DFT results

Li3Ce2C4O12F (P6_3/mmc)
functional: SevenNet-0 (machine-learned potential)
max. Γ phonon freq. (computed cell): 1447 cm-1

digallium pentatelluride (Ga2Te5) (I4/m), substitutional Nb impurity at the Ga site (NbGa), 25% Nb
functional: r²SCAN+rVV10
total spin magnetic moment of the cell: 2 μ_B
maximum local spin moment: 1.622 μ_B

NiCu (001) surface (I4_1/amd), 8.7 Å film
functional: PBEsol
mean nearest-neighbour (NN) spacing: 2.435 Å
slab thickness d between the centres of the outermost atoms: 6.984 Å
shortest nearest-neighbor distance: 2.406 Å

Ta2V3Sn (P63/mmc), Ga substituting for Sn, 25% Ga
functional: HSE06
DOS near EF (about ±0.4 eV): 0.803 states/eV per atom

AuCuF6 (R-3), Zn substituting for Au, 1 in 4
functional: r2SCAN
remark: doubtful: two programs disagree under PBEsol
lattice parameter a: 5.128 Å
length of lattice vector c: 13.69 Å
⟨dNN⟩ (dopant site, 6-fold coordination): 2.014 Å
relative change in volume per atom: -5.527 %

Sc2As (P4/nmm)
functional: MACE-MPA-0 (machine-learned potential)
lowest zone-center optical phonon frequency (negative if imaginary): 98.58 cm-1

Pu2Pd2In (101) surface (P4/mbm), 6.9 Å film
functional: SOGGA
remark: not the ground state; doubtful: it includes the strain energy of another functional's geometry
surface formation energy: 1.46 J m⁻²

CoVO4 (110) surface (Cmcm), 13.5 Å film
functional: HSE06
remark: doubtful
electron affinity: 4.27 eV

Ca3CuIn3Si2 (10-10) surface (P-62m), 6.2 Å film
functional: HSE06
remark: doubtful: it includes the strain energy of another functional's geometry
surface formation energy: 1.00 J m⁻²

Rh2Sn (Pnma), (110) surface, 10.0 Å film
functional: r2SCAN
surface formation energy: 1.73 J m⁻²

MgVN2 (11-20) surface (R-3m), 4.3 Å film
functional: LDA
magnetization M: 0.00 Bohr magnetons per atom

MgCd3S2Se2 (Amm2), neutral S-site vacancy (VS) (next to 2 Cd and 2 Mg), 32-atom cell, from the pure elements
functional: PET-OMAD-S (machine-learned potential)
E_f: 3.19 eV

ScZrZn2 (P4/mmm), neutral Zn-on-Zr antisite defect (ZnZr), 32-atom cell, from the pure elements
functional: PBEsol
E_f: 0.65 eV

Y2SiSe (R-3m), (11-20) surface, 12.1 Å film
functional: mBEEF
remark: doubtful: it includes the strain energy of another functional's geometry
surface formation energy: 1.24 J m⁻²

Ca4MgS5 (Immm), neutral Ca interstitial (Ca_i), 30-atom cell
functional: HSE06
calculated maximum gap around the Fermi energy: 3.488 eV
calculated electronic gap between occupied and empty levels: 0.000 eV

Hf2Zr2Co2In5 (P2/m), neutral Zr-on-Co antisite defect (ZrCo), 33-atom cell, from the pure elements
functional: r²SCAN+rVV10
remark: doubtful: it includes the strain energy of another functional's geometry
E_f: 3.18 eV